First-principles data

2H-tungsten disulphide [P6$_{3}$/mmc], tantalum interstitial
functional: DFT-HSE06
remark: a lower state may be missing; spin-orbit coupling matters here, and is left out; less sure for a partly filled d or f shell; this method missed its lab check
transition level above valence band (+2/0): 1.21 eV
transition level below conduction band (+2/0): 0.38 eV

monoclinic gallium(III) oxide, pair made of a magnesium atom occupying a gallium lattice site and a carbon atom occupying an oxygen lattice site, charge-state-specific ground-state geometry
functional: DFT-r2SCAN
remark: the pair may not be bound; its two charges lie on unlike sites or axes; not checked against measurements
transition level above valence band (-1/-2): 2.79 eV
pressure coefficient of the transition level's height above the valence band (-1/-2): 27 meV/GPa
pressure coefficient of the transition level's depth below the conduction band (-1/-2): 18 meV/GPa

diamond (carbon), calcium substitutional
functional: r2SCAN with HSE06 band edges
remark: not converged with the cell's size; the host's gap may be too narrow
transition level above valence band (-1/-2): 3.96 eV
transition level below conduction band (-1/-2): 1.34 eV

interstitial Mo inside the layer in free-standing monolayer 2H-MoSe2
functional: dielectric-dependent range-separated hybrid r2SCAN
remark: the same atoms are lower as another defect; such values missed their lab check
transition level above valence band (+1/0): 0.89 eV
transition level below conduction band (+1/0): 1.55 eV
transition level relative to the vacuum level (+1/0): -5.10 eV
transition level above valence band (0/-1): 1.96 eV
transition level below conduction band (0/-1): 0.47 eV
transition level relative to the vacuum level (0/-1): -4.02 eV

alpha-quartz silicon dioxide [P3$_{2}$21], fluorine interstitial
functional: G0W0 from r2SCAN + r2SCAN relaxation energies
remark: a lower state may be missing; the host's gap may be too narrow; the carriers probably lie mostly on the host's atoms; not converged with the cell's size; not checked against measurements
transition level above valence band (0/-1): 2.50 eV

silicon (Si), osmium interstitial, charge-state-specific ground-state geometry
functional: DD-r2SCAN
transition level above valence band (0/-1): 1.06 eV
pressure coefficient of the transition level's height above the valence band (0/-1): -17 meV/GPa
pressure coefficient of the transition level's depth below the conduction band (0/-1): 0 meV/GPa
expt.: Si (Fd-3m): defect level below the conduction band = 0.22 eV (for Os, acceptor, interstitial (uncertain))

gallium(III) nitride (GaN), iron interstitial, charge-state-specific ground-state geometry
functional: DD-r2SCAN
remark: not checked against measurements
transition level above valence band (+3/+2): 0.40 eV
pressure coefficient of the transition level's height above the valence band (+3/+2): -13 meV/GPa
pressure coefficient of the transition level's depth below the conduction band (+3/+2): 51 meV/GPa

an extra Bi atom in organosilicate glass (SiCOH) with two methyl groups to three Si, mean over cells' lowest sites
functional: r2SCAN+rVV10 on r2SCAN geometries
remark: not checked against measurements; the glass is a bond-switching model
transition level above valence band (+2/+1): 0.81 eV
transition level above valence band (+1/0): 2.71 eV
transition level above valence band (0/-1): 4.85 eV